First-principles data

NH2-terminated α-cristobalite SiO2(101) (4.9 NH2/nm²), band of the N-C stretch of CH3 bonded to N (mixed with the N-C stretch of CH2 bonded to C and N; C-C stretch of CH3 bonded to C; the higher in wavenumber of 2 such; one mode per cell) at the reacting site after the step N-H* + Hf(NEtMe)4 → N-Hf(NEtMe)3* + HNEtMe, 1.6 nm² cell by r2SCAN+rVV10 (remark: such values missed their lab check in r2SCAN+rVV10; one of several forms of this termination; the product may have lower forms) => harmonic vibrational frequency 1130 cm⁻¹
clean (111) surface of rhodium, band of the skeletal bend at Ni bonded to three C and three Rh (mixed with the skeletal bend at C bonded to Ni and O; Rh-C stretch of C bonded to Ni, O and Rh; one mode per cell) at the reacting site after the step Ni(CO)4 → Ni(CO)3* + CO*, 1.0 nm² cell by rev-vdW-DF2 (remark: such values missed their lab check in r2SCAN+rVV10; the product may have lower forms) => harmonic vibrational frequency 468 cm⁻¹
bare Cu(111), band of the symmetric Mo-Cl stretch of Cl bonded to Cu and Mo (one mode per cell) at the reacting site after the step MoO2Cl2 → MoOCl2* + O*, 0.9 nm² cell by r2SCAN+rVV10 (remark: such values missed their lab check in r2SCAN+rVV10; the product may have lower forms) => harmonic vibrational frequency 335 cm⁻¹
clean (110) surface of molybdenum, band of the rock of CH3 bonded to three Mo (the higher in wavenumber of 2 such; one mode per cell) at the reacting site after the step NMe2* → NMe* + CH3* (earlier: NMe2 is adsorbed alone), 1.1 nm² cell by rev-vdW-DF2 (remark: such values missed their lab check in r2SCAN+rVV10; the product may have lower forms) => harmonic vibrational frequency 560 cm⁻¹
zinc-blende GaSb in F-43m, Be on Ga's site next to a vacancy of Sb, charge +2, C3v symmetry, local vibrational mode: the 2nd highest of 2 by HSE06 at r2SCAN's lattice => harmonic frequency calculated in the 64-atom host supercell with one k-point 275 cm⁻¹
zinc-blende ZnS(110), with one H2S for each top Zn, a third of them split into SH and H, band of the S-H stretch of hydrogen-bonded SH2 bonded to Zn (one mode per cell) at the reacting site before the step S-H* + SiMe3(NMe2) → S-SiMe3* + HNMe2, 1.2 nm² cell by DFT-PBEsol => harmonic vibrational frequency 2056 cm⁻¹
bixbyite indium oxide in Ia-3, Sn–N complex (Sn_In–N_O), charge +1, C1 symmetry, local vibrational mode: the only one by RPBE at r2SCAN's lattice (remark: its lab check passed, but had no case like this; may lie within the host's longitudinal optical band) => harmonic frequency 645 cm⁻¹
cubic scandium oxide, vacancy–N complex (V_Sc–N_O), charge +1, C1 symmetry, local vibrational mode: the highest of 2 by RPBE at r2SCAN's lattice (remark: its lab check passed, but had no case like this) => harmonic frequency 1026 cm⁻¹
Ru(0001), with a quarter layer of O in hcp hollows (2×2), band of the C-C stretch of CH bonded to two C and Pt (mixed with the bend of CH bonded to two C and Pt; C-C stretch of CH2 bonded to C and Ru; the 4th highest in wavenumber of 4 such; one mode per cell) at the reacting site after the step Pt(MeCp)Me3 → C9H15Pt* + H* (Pt(MeCp)Me3 dissociates at a C-H bond of the ring's methyl), 1.0 nm² cell by r2SCAN+rVV10 (remark: such values missed their lab check in r2SCAN+rVV10; the product may have lower forms) => harmonic vibrational frequency 1242 cm⁻¹
4H-silicon carbide in P6_3mc, N–Si complex (N_i–Si_C), 4H polytype, charge +1, C1 symmetry, local vibrational mode: the 3rd highest of 5, in a phonon gap by DFT-r2SCAN (remark: its lab check passed, but had no case like this) => harmonic frequency 696 cm⁻¹, harmonic frequency with the defect's ²⁸Si replaced by ³⁰Si 691 cm⁻¹, harmonic frequency with ¹³C replacing one ¹²C atom 2.10 Å from the defect's Si 682 cm⁻¹
GaAs (gallium arsenide), vacancy–Be complex (V_As–Be_Ga), charge 0, Cs symmetry, local vibrational mode: the highest of 3 by RPBE at r2SCAN's lattice => harmonic frequency calculated in the 64-atom host supercell with one k-point 592 cm⁻¹
a-InGaZnO4 surface at a coverage of 6.9 OH/nm², band of the rock of CH3 bonded to C (mixed with the rock of CH2 bonded to C and O; the highest in wavenumber of 3 such; 3 modes per cell) at the reacting site after the step O-H* + Si(OEt)4 → O-Si(OEt)3* + EtOH, 1.2 nm² cell by rev-vdW-DF2 (remark: such values missed their lab check in r2SCAN+rVV10; one small patch, and a learned potential made the glass; the product may have lower forms) => mean harmonic wavenumber weighted by IR intensity 1146 cm⁻¹
p(2×2) buckled-dimer reconstruction of clean Si(100), band of the N-C stretch of CH2 bonded to C and N (mixed with the C-C stretch of CH3 bonded to C; the lower in wavenumber of 2 such; 2 modes per cell) at the reacting site after the step Hf(NEtMe)4 → Hf(NEtMe)3* + NEtMe*, 1.2 nm² cell by DFT-PBEsol (remark: the product may have lower forms) => mean harmonic wavenumber weighted by IR intensity 846 cm⁻¹
β-Si3N4(0001) surface terminated with 6.0 NH2 and 6.0 NH per nm², band of the antisymmetric Si-N stretch of NH bonded to two Si (the lower in wavenumber of 2 such; one mode per cell) at the reacting site after the step N-H* + Si(nPr)Cl3 → N-Si(nPr)Cl2* + HCl, 1.5 nm² cell by rev-vdW-DF2 (remark: such values missed their lab check in r2SCAN+rVV10; the product may have lower forms; less sure, as it couples to atoms that were held) => harmonic vibrational frequency 913 cm⁻¹
cubic Y2O3 in Ia-3, N on O's site, charge +2, C1 symmetry, local vibrational mode: the only one, mainly a stretch of O-N by DFT-r2SCAN (remark: its lab check passed, but had no case like this) => harmonic frequency 1015 cm⁻¹, harmonic frequency ω with nitrogen-15 substituted for the defect's nitrogen-14 atom 996 cm⁻¹, ¹⁸O-labelled mode wavenumber in the harmonic approximation (label replacing one ¹⁶O at 1.39 Å from the N of the defect) 989 cm⁻¹
AlN(10-10), with one OH on each top Al and one H on each top N, band of the O-H stretch of OH bonded to Al (one mode per cell) at the reacting site after the step O-H* + HfCl4 → O-HfCl3* + HCl, 0.9 nm² cell by r2SCAN+rVV10 (remark: the product may have lower forms) => harmonic vibrational frequency 3820 cm⁻¹, 0→1 transition wavenumber (Morse oscillator estimate) 3630 cm⁻¹, harmonic frequency with H replaced by D 2783 cm⁻¹
hexagonal lanthanum oxide in P-3m1, Zr–N complex (Zr_La–N_O), charge 0, at a 4-fold site of O, C3v symmetry, local vibrational mode: the highest of 2, mainly a stretch of Zr-N by RPBE at r2SCAN's lattice (remark: its lab check passed, but had no case like this) => harmonic frequency 714 cm⁻¹
α-alumina in R-3c, O–O complex (O_i–O_i), charge +2, C1 symmetry, local vibrational mode: the 2nd highest of 2, mainly a stretch of O-O by HSE06 at r2SCAN's lattice (remark: its lab check passed, but had no case like this) => harmonic frequency 1161 cm⁻¹
HfO2 (hafnium oxide) in Pca2_1, H–Y complex (H_i–Y_Hf), charge -2, C1 symmetry, local vibrational mode: the highest of 3 by PBEsol at r2SCAN's lattice => harmonic frequency calculated in the 96-atom host supercell with one k-point 1450 cm⁻¹
ZnO (zinc oxide), vacancy–S complex (V_Zn–S_O), charge 0, Cs symmetry, local vibrational mode: the highest of 4 found about its light atoms, mainly a stretch of O-S by RPBE at r2SCAN's lattice (remark: its lab check passed, but had no case like this; may lie within the host's longitudinal optical band) => harmonic frequency 568 cm⁻¹
uncovered InP(110), band of the antisymmetric Hf-Cl stretch of Cl bonded to Hf and In (one mode per cell) at the reacting site after the step HfCl4 → HfCl3* + Cl*, 1.5 nm² cell by r2SCAN+rVV10 (remark: noisy force constants; the product may have lower forms) => harmonic vibrational frequency 358 cm⁻¹
molybdenite (molybdenum disulfide) in P6_3/mmc, O–F complex (O_S–F_S), 2H polytype, at the measured lattice, charge 0, Cs symmetry, local vibrational mode: the highest of 4 by DFT-PBEsol => harmonic frequency 526 cm⁻¹
ZrO2(-111) (monoclinic, hydroxylated, 4.5 bridging OH/nm²), gain peak (mostly the O-H stretch of weakly hydrogen-bonded OH bonded to Zr) in the infrared difference spectrum (after less before, reacting groups only, field normal to the surface, 20 cm-1 line width) of the step O-HfCl3* + H2O → O-HfCl2(OH)* + HCl (earlier: HfCl4 binds at O-H and loses Cl as HCl), 1.3 nm² cell by r2SCAN+rVV10 (remark: such values missed their lab check in r2SCAN+rVV10; the product may have lower forms) => harmonic vibrational frequency 3756 cm⁻¹
Ge(100)-(2×1):H with one H bonded to each Ge of every dimer, band of the rock of CH2 bonded to C and N (mixed with the rock of CH3 bonded to C; one mode per cell) at the reacting site after the step Ge-H* + Hf(NEtMe)4 → Ge-NEtMe* + HfH(NEtMe)3, 1.3 nm² cell by DFT-PBEsol (remark: the product may have lower forms) => harmonic vibrational frequency 766 cm⁻¹